Calculated properties

According to rev-vdW-DF2, Mg in place of one Rh atom 0.8 Å below the Si-terminated MnP-type RhSi(011) surface (axes b < a < c, Mg relaxes off the site) has a vertical position of Mg above the clean surface's outermost atoms of 0.27 angstrom, a Mg offset from the lattice site of 1.08 angstrom, a nearest Mg–Si separation of 2.62 angstrom, a nearest Mg–Rh separation of 2.71 angstrom, a Bader effective charge of Mg of 1.45 e and a largest shift in a host atom's position of 0.36 angstrom. At the rev-vdW-DF2 level, Mg in place of one Al atom 2.4 Å below the Al(111) surface shows a vertical position of Mg above the clean surface's outermost atoms of -2.33 angstrom, a Mg offset from the lattice site of 0.06 angstrom, a nearest Mg–Al separation of 2.87 angstrom, a Bader effective charge of Mg of 1.43 e and a largest shift in a host atom's position of 0.10 angstrom. At the rev-vdW-DF2 level, W(100) with one W atom 4.6 Å below the surface replaced by Mg shows a vertical position of Mg above the clean surface's outermost atoms of -4.65 angstrom, a Mg offset from the lattice site of 0.01 angstrom, a nearest Mg–W separation of 2.77 angstrom, a Bader effective charge of Mg of 1.49 e and a largest shift in a host atom's position of 0.05 angstrom. According to rev-vdW-DF2, the NiAl(110) slab with one Mg atom substituted at the Al site 4.2 Å below its Al/Ni-terminated surface has a vertical position of Mg above the clean surface's outermost atoms of -4.15 angstrom, a Mg offset from the lattice site of 0.02 angstrom, a nearest Mg–Ni separation of 2.56 angstrom, a nearest Mg–Al separation of 2.87 angstrom, a Bader effective charge of Mg of 1.50 e and a largest shift in a host atom's position of 0.09 angstrom. According to rev-vdW-DF2, Pd(111) with one top-layer Pd atom replaced by Mg has a vertical position of Mg above the clean surface's outermost atoms of 0.09 angstrom, a Mg offset from the lattice site of 0.09 angstrom, a nearest Mg–Pd separation of 2.76 angstrom, a Bader effective charge of Mg of 1.48 e and a largest shift in a host atom's position of 0.04 angstrom. At the rev-vdW-DF2 level, Mg_Mo in MoSi2(112) (tetragonal, Si-terminated, site depth 1.1 Å) (Mg shifts off the site during geometry optimization) shows a vertical position of Mg above the clean surface's outermost atoms of -0.14 angstrom, a Mg offset from the lattice site of 1.07 angstrom, a nearest Mg–Si separation of 2.65 angstrom, a Bader effective charge of Mg of 1.48 e and a largest shift in a host atom's position of 0.96 angstrom. At the rev-vdW-DF2 level, Mg in place of one Cu atom 2.5 Å below the Cu(110) surface shows a vertical position of Mg above the clean surface's outermost atoms of -2.42 angstrom, a Mg offset from the lattice site of 0.05 angstrom, a nearest Mg–Cu separation of 2.53 angstrom, a Bader effective charge of Mg of 1.50 e and a largest shift in a host atom's position of 0.11 angstrom.